DFT results

| compound | space group | case | method | surface energy [J/m²] |
|---|---|---|---|---|
| Y3Fe4Ga4 | I-43m | (001) surface, 10.9 Å film | PET-OMat-S (machine-learned potential) | 1.42 |